Calculated properties

With r2SCAN+rVV10, we obtain for a gain peak (mostly the O-H stretch of weakly hydrogen-bonded OH bonded to Si; the lower in wavenumber of 2 such) in the infrared difference spectrum (after less before, reacting groups only, field normal to the surface, 20 cm-1 line width) of the step Zn-O-H* + HfCl4 → Zn-O-HfCl3* + HCl (earlier: ZnMe2 binds at O-H and loses Me as CH4, then H2O replaces the grafted group's Me with OH, releasing CH4) on SiO2(101) (α-cristobalite, 4.9 single silanols/nm²) (1.6 nm² cell) (remark: such values missed their lab check in r2SCAN+rVV10; the product may have lower forms) a harmonic frequency of 3706 cm^-1.
Calculations on a 2-atom Sb cluster on hydroxylated monoclinic HfO2(-111), with 2.3 terminal OH and 2.3 bridging OH per nm² (lowest form found, unreacted with the surface) with PBEsol (remark: the same calculation in r2SCAN+rVV10 missed its lab check) yield a cluster binding energy per atom vs. separated adatoms on the surface (positive = bound) of 1.26 eV, an energy to remove one atom from the cluster as an isolated adatom of 2.51 eV and a binding energy per atom relative to free atoms (positive = bound) of 2.16 eV.